Simulation summary

hexagonal Al₃As₂Sb (No. 186) by MACE-MPA-0+D3(BJ) (machine-learned potential) → elastic constant C44 28.20 GPa, Poisson's ratio (Hill average) 0.324, Vickers hardness (empirical estimate) 4.726 GPa, longitudinal speed of sound in a polycrystal 5.494 km/s, transverse speed of sound in a polycrystal 2.806 km/s, elastic Debye temperature 322.0 K
tetragonal MnCo₅ (No. 123) by MEAM (force field) → elastic constant C44 93.14 GPa, Poisson's ratio (Hill average) 0.321, longitudinal speed of sound in a polycrystal 5.790 km/s, transverse speed of sound in a polycrystal 2.971 km/s, elastic Debye temperature 443.1 K
tetragonal silver zinc phosphate (AgZnPO₄) (No. 82) by SevenNet-l3i5 (machine-learned potential) → elastic constant C44 20.77 GPa, Poisson's ratio (Hill average) 0.387, longitudinal speed of sound in a polycrystal 4.686 km/s, transverse speed of sound in a polycrystal 2.012 km/s, elastic Debye temperature 275.3 K
ZnTa2O6 (P42/mnm) by SevenNet-0 (machine-learned potential) → elastic constant C44 69.85 GPa, Poisson's ratio (Hill average) 0.320
RuCo2Ni (P4/mmm) by SevenNet-l3i5 (machine-learned potential) → elastic constant C44 157.9 GPa, Poisson's ratio (Hill average) 0.322
tetragonal RbK₂ReO₄ (No. 82) by DFT (r2SCAN) → elastic constant C44 12.98 GPa, Poisson's ratio (Hill average) 0.307, longitudinal speed of sound in a polycrystal 3.526 km/s, transverse speed of sound in a polycrystal 1.862 km/s, elastic Debye temperature 230.9 K
Re4FeSi3 (I4/mcm) by MACE-MPA-0 (machine-learned potential) → elastic constant C44 70.79 GPa, highest zone-centre vibration of the computed cell 454.9 cm⁻¹, Poisson's ratio (Hill average) 0.362, longitudinal speed of sound in a polycrystal 5.744 km/s, transverse speed of sound in a polycrystal 2.673 km/s, elastic Debye temperature 380.9 K
trigonal SrAgCu₂Sb₂ (No. 164) by PET-MAD-S 1.6 (machine-learned potential) → elastic constant C44 20.40 GPa, Poisson's ratio (Hill average) 0.383, longitudinal speed of sound in a polycrystal 3.391 km/s, transverse speed of sound in a polycrystal 1.477 km/s, elastic Debye temperature 176.9 K
tetragonal Ti₂Co₂Pd (No. 127) by PET-OMat-S (machine-learned potential) → elastic constant C44 57.41 GPa, Poisson's ratio (Hill average) 0.343, longitudinal speed of sound in a polycrystal 5.623 km/s, transverse speed of sound in a polycrystal 2.746 km/s, elastic Debye temperature 385.0 K
Ba2SrGa (P4/mmm) by PET-OMAD-S (machine-learned potential) → elastic constant C44 11.48 GPa, Poisson's ratio (Hill average) 0.203, longitudinal speed of sound in a polycrystal 2.611 km/s, transverse speed of sound in a polycrystal 1.594 km/s, elastic Debye temperature 149.4 K
tetragonal ordered Sr₀.₅Ca₁.₅Zn (No. 99) by PET-MAD-S 1.6 (machine-learned potential) → elastic constant C44 17.20 GPa, Poisson's ratio (Hill average) 0.206, longitudinal speed of sound in a polycrystal 3.966 km/s, transverse speed of sound in a polycrystal 2.413 km/s, elastic Debye temperature 250.0 K
tetragonal CoAu₅ (No. 123) by SevenNet-l3i5 (machine-learned potential) → elastic constant C44 23.37 GPa, Poisson's ratio (Hill average) 0.445, longitudinal speed of sound in a polycrystal 3.287 km/s, transverse speed of sound in a polycrystal 1.034 km/s, elastic Debye temperature 136.9 K
rhombohedral Ta₂W₃Mo₂ (No. 166) by EAM (force field) → elastic constant C44 112.5 GPa, Poisson's ratio (Hill average) 0.303, longitudinal speed of sound in a polycrystal 5.070 km/s, transverse speed of sound in a polycrystal 2.697 km/s, elastic Debye temperature 353.5 K
trigonal Ti₂V₄W₃ (No. 164) by MACE-MPA-0 (machine-learned potential) → elastic constant C44 61.45 GPa, Poisson's ratio (Hill average) 0.397, longitudinal speed of sound in a polycrystal 4.998 km/s, transverse speed of sound in a polycrystal 2.068 km/s, elastic Debye temperature 282.5 K
tetragonal LaScPt₂Zn (No. 119) by PET-OMAD-S (machine-learned potential) → elastic constant C44 11.12 GPa, Poisson's ratio (Hill average) 0.445
trigonal Ru₄RhNi (No. 156) by PET-OMat-S (machine-learned potential) → elastic constant C44 111.1 GPa, Poisson's ratio (Hill average) 0.284, longitudinal speed of sound in a polycrystal 6.197 km/s, transverse speed of sound in a polycrystal 3.403 km/s, elastic Debye temperature 475.3 K
tetragonal KAgSe (No. 129) by DFT (PBEsol) → elastic constant C44 12.70 GPa, Poisson's ratio (Hill average) 0.290, longitudinal speed of sound in a polycrystal 3.187 km/s, transverse speed of sound in a polycrystal 1.734 km/s, elastic Debye temperature 196.6 K
β-cristobalite SiO2 (I-42d) by DFT (r2SCAN) → elastic constant C44 24.88 GPa, longitudinal speed of sound in a polycrystal 5.538 km/s, transverse speed of sound in a polycrystal 3.848 km/s, elastic Debye temperature 504.6 K [measured: SiO2 (amorphous): transverse speed of sound 3.76 km/s, Debye temperature 498.5 K (298 K, from elastic constants, ultrasonic pulse); SiO2 (quartz, P3121): longitudinal speed of sound 6.05 km/s (isotropic average)]
tetragonal CuMnTe₂ (No. 115) by MACE-MPA-0 (machine-learned potential) → elastic constant C44 17.29 GPa, Poisson's ratio (Hill average) 0.369
rhombohedral Ir₂PdSn₄ (No. 166) by SevenNet-l3i5 (machine-learned potential) → elastic constant C44 23.09 GPa, Poisson's ratio (Hill average) 0.402, longitudinal speed of sound in a polycrystal 3.450 km/s, transverse speed of sound in a polycrystal 1.396 km/s, elastic Debye temperature 169.9 K
TiCuGa (P-62m) by PET-OMat-S (machine-learned potential) → elastic constant C44 87.78 GPa, highest zone-centre vibration of the computed cell 257.1 cm⁻¹, Poisson's ratio (Hill average) 0.292, longitudinal speed of sound in a polycrystal 5.452 km/s, transverse speed of sound in a polycrystal 2.953 km/s, elastic Debye temperature 399.9 K
MgZnCdHgTe4 (I-4) by DFT (r2SCAN) → elastic constant C44 22.03 GPa, highest zone-centre vibration of the computed cell 254.1 cm⁻¹, Poisson's ratio (Hill average) 0.329, longitudinal speed of sound in a polycrystal 3.318 km/s, transverse speed of sound in a polycrystal 1.676 km/s, elastic Debye temperature 174.4 K
tetragonal CoAg₂Al₂ (No. 107) by PET-OMat-S (machine-learned potential) → elastic constant C44 57.56 GPa, Poisson's ratio (Hill average) 0.356, longitudinal speed of sound in a polycrystal 4.591 km/s, transverse speed of sound in a polycrystal 2.171 km/s, elastic Debye temperature 294.7 K
tetragonal MnRh₂Al₃ (No. 123) by PET-OMat-S (machine-learned potential) → elastic constant C44 112.8 GPa, Poisson's ratio (Hill average) 0.259, longitudinal speed of sound in a polycrystal 6.134 km/s, transverse speed of sound in a polycrystal 3.499 km/s, elastic Debye temperature 488.5 K
rhombohedral IrRuNi₆Ge₂Si₆ (No. 146) by SevenNet-l3i5 (machine-learned potential) → elastic constant C44 36.44 GPa, highest zone-centre vibration of the computed cell 415.9 cm⁻¹, energy of mixing from RuNi3GeSi3 and IrNi3GeSi3 in the R3 structure -0.760 meV/atom, Poisson's ratio (Hill average) 0.400, longitudinal speed of sound in a polycrystal 4.978 km/s, transverse speed of sound in a polycrystal 2.032 km/s
hexagonal Nb₄AlC₂As (No. 187) by SevenNet-0 (machine-learned potential) → elastic constant C44 64.38 GPa, Poisson's ratio (Hill average) 0.342, longitudinal speed of sound in a polycrystal 6.021 km/s, transverse speed of sound in a polycrystal 2.952 km/s, elastic Debye temperature 401.3 K
Zr3Ti3SiAs2 (P-62m) by MACE-MPA-0 (machine-learned potential) → elastic constant C44 104.8 GPa, Poisson's ratio (Hill average) 0.260, longitudinal speed of sound in a polycrystal 6.423 km/s, transverse speed of sound in a polycrystal 3.656 km/s, elastic Debye temperature 465.7 K
Zr2TaFe (P4mm) by PET-OMat-S (machine-learned potential) → elastic constant C44 31.26 GPa, Poisson's ratio (Hill average) 0.372, longitudinal speed of sound in a polycrystal 4.095 km/s, transverse speed of sound in a polycrystal 1.851 km/s, elastic Debye temperature 234.7 K
rhombohedral Pd₃Ni₅ (No. 166) by MACE-MPA-0 (machine-learned potential) → elastic constant C44 75.60 GPa, Poisson's ratio (Hill average) 0.314
chalcopyrite In₀.₅Ga₀.₅Sb by DFT (PBEsol) → elastic constant C44 32.26 GPa, Poisson's ratio (Hill average) 0.273, Vickers hardness (empirical estimate) 3.788 GPa, longitudinal speed of sound in a polycrystal 3.769 km/s, transverse speed of sound in a polycrystal 2.106 km/s, elastic Debye temperature 221.2 K
ZrMn6AlSn5 (P-6m2) by SevenNet-0 (machine-learned potential) → elastic constant C44 43.00 GPa, Poisson's ratio (Hill average) 0.273
tetragonal TiTaSn (No. 139) by PET-OMAD-S (machine-learned potential) → elastic constant C44 25.02 GPa, Poisson's ratio (Hill average) 0.376